Computed values

| formula | system | functional | remark | ¹⁷O quadrupole coupling C_Q (eQV_zz/h) [MHz] | EFG asymmetry parameter η |
|---|---|---|---|---|---|
| a-InGaZnO₄ | O atom (bonded to 1 In and 2 Ga; 1.95 Å from the defect) at interstitial H (charge -1; as a hydroxyl; nearest metals Zn at 2.4 Å, Zn at 2.5 Å, Ga at 2.5 Å, Ga at 2.5 Å and In at 2.8 Å) | r²SCAN | such values missed their lab check; a learned potential made the glass; metals trap two of the electrons, and in HSE06 such forms are almost never as stable as charge +1 | 4.72 | 0.24 |